First-principles data

compound & symmetry & case & measured & method & remark & result \\
\hline
Rb2Mo2O7 & Cmce & - & - & r2SCAN & - & theoretical smallest direct gap 3.56 eV \\
LiZn$_3$ & Pnma, no. 62 & - & - & r²SCAN, at 300 K with vibrations & - & r2SCAN volume at 300 K including vibrational effects 14.39 Å³ per atom \\
La$_2$In$_2$BiSb$_3$ & Pm, no. 6 & spin-orbit: if heavy & - & the bands' velocities (r²SCAN, with PBEsol's spin-orbit correction) & - & r²SCAN intraband plasma frequency with spin-orbit coupling correction, if any 3.35 eV \\
NdHf$_3$S$_6$ & C2/m, no. 12 & - & - & r²SCAN+rVV10 & 4f levels left out & theoretical energy gap 0.0 eV \\
Cs$_2$KGaOS$_2$ & P2$_1$/c, no. 14 & - & - & r2SCAN & - & crystallographic density D$_x$ 3.73 g/cm³; formation energy ΔE$_{cp}$ relative to the most competing phases 11 meV/atom; cohesive energy per atom 3.48 eV atom⁻¹ \\
LaCuO2 & P63/mmc & temperature: 300 & - & Boltzmann equation in r²SCAN & - & orientation-averaged phonon thermal conductivity at 300 K from r²SCAN Boltzmann transport calculations 13.63 W m⁻¹ K⁻¹; r2SCAN BTE phonon thermal conductivity κ$_{ph}$ in the direction of poorest heat conduction at 300 K 12.73 W m⁻¹ K⁻¹; r2SCAN Boltzmann-transport lattice thermal conductivity anisotropy (highest/lowest direction) at 300 K 1.21; average frequency-normalised phonon linewidth at 300 K (Boltzmann transport, r2SCAN) 2.51 %; coherence fraction κ$_C$/(κ$_P$ + κ$_C$) at 300 K from r2SCAN BTE calculations 0.97 % \\
Bi$_3$TaO$_7$ & C222$_1$, no. 20 & - & Bi3TaO7 (phase not stated): density 9.327 g/cm³ (from XRD lattice parameters) & r²SCAN+rVV10 & - & crystallographic density D$_x$ 9.44 g/cm³; formation energy ΔE$_{cp}$ relative to the most competing phases 20 meV/atom; cohesive energy per atom 5.22 eV atom⁻¹ \\
Y$_6$Al$_2$C & Fm-3m, no. 225 & spin-orbit: if heavy & - & r²SCAN with the coupling to phonons & - & r2SCAN electronic specific heat coefficient γ, including any spin-orbit correction 25.23 mJ/(mol K²) \\
V$_4$CAs$_3$ & P6$_3$/mmc, no. 194 & - & - & PBEsol & - & volume 13 Å³ per atom \\
Ba$_3$PbTe$_4$ & Pmmm, no. 47 & temperature: 600, bands: hse06, doping: 21 & - & Boltzmann transport with scattering in proportion to the density of states (r²SCAN's bands fitted to HSE06's, with spin-orbit coupling) & - & S (n-type, 10²¹ cm⁻³, 600 K, 1/τ ∝ DOS) -42 μV/K; p-type Seebeck coefficient S (p = 10²¹ cm⁻³, T = 600 K, τ⁻¹ ∝ DOS) 47 μV/K \\
Cu3TaTe3S & R3m & - & - & r²SCAN+rVV10 & - & crystallographic density D$_x$ 6.70 g/cm³; formation energy ΔE$_{cp}$ relative to the most competing phases 18 meV/atom; cohesive energy per atom 4.31 eV atom⁻¹ \\
TiNbB$_4$ & Immm, no. 71 & - & - & r2SCAN & - & net magnetization 0.0 μB per atom \\